Formula; Space group; System; Functional; Seebeck coefficient at 600 K (doping 1e+18 per cm³) [μV/K]; Seebeck coefficient at 600 K (doping 1e+19 per cm³) [μV/K]; Seebeck coefficient at 600 K (doping 1e+20 per cm³) [μV/K]; Seebeck coefficient at 600 K (doping 1e+21 per cm³) [μV/K]
pyrochlore Y2Pt2O7; -; electrons as charge carriers; HSE06 with spin–orbit coupling; -644; -446; -252; -91
Cs2(N3)Br; #127; holes in the valence band; r2SCAN with spin–orbit coupling; 731; 533; 335; 142